Computed values

Within r2SCAN+rVV10, cristobalite-like germanium(IV) selenide in I-42d is found to have a net spin moment of 0.00 Bohr magnetons per atom.
orthorhombic Re₂CoOs₄Ir in Amm2 was studied in r2SCAN meta-GGA, where its net spin moment equals 0.00 Bohr magnetons per atom.
Within r2SCAN+rVV10, orthorhombic boron fluoride oxide in Cmc2₁ is found to have a strongest IR peak position of 1226 1/cm, an I_IR of the most intense line of 1397 km/mol per formula unit, a total IR intensity per unit volume of 76.97 km/mol per Å³, a strength of the most intense infrared absorption line normalised to the summed strength of all lines of 62 % and a maximum phonon frequency ω_max at the Gamma point (no NAC) of 1397 1/cm.
Within HSE06 with spin-orbit coupling, rhombohedral Y₂NbReN₆ in R3 is found to have a minimum direct gap minus fundamental gap from HSE06 with spin-orbit coupling of 0.14 eV and an E_g(HSE06) − E_g(HSE06+SOC) of 0.15 eV.
Within r2SCAN+U+rVV10, MnV3O(OH)10·H2O in Pc (remark: the magnetic order is undecided) is found to have a maximum local moment m_max of 4.14 μ_B and a J_s of 0.53 T.
tetragonal Zr₄InGe₇ in I-4m2 was studied in r2SCAN meta-GGA, where its net spin moment equals 0.00 Bohr magnetons per atom.
Within r2SCAN meta-GGA, monoclinic La₃YO₆ in Pm is found to have an E_form of -3.71 eV/atom.
cubic Ge₂H₂O₃ in Fd-3m was studied in r2SCAN+rVV10, where its crystallographic density D_x equals 3.91 g/cm^3, its formation energy ΔE_cp relative to the most competing phases equals 159 meV/atom and its cohesive energy E_c equals 4.16 eV/atom.
monoclinic Cs₂CoO₃ in C2/m (transition: Néel) was studied in r2SCAN+U fit to orders, mean field, where its molecular-field Néel point (fit to ordered spin states) equals 1139 K.
tetragonal NaCaAs in P4/nmm was studied in DFT (PBE), where its calculated VBM–CBM gap equals 0.98 eV.
Within r2SCAN+rVV10, orthorhombic CsLu₂Se₆ in Immm is found to have a net spin moment of 0.00 Bohr magnetons per atom.
Within r2SCAN meta-GGA, monoclinic La₂Au₇Sb₃ in C2/m (no spin) is found to have an average volume per atom of 23.8 A^3/atom.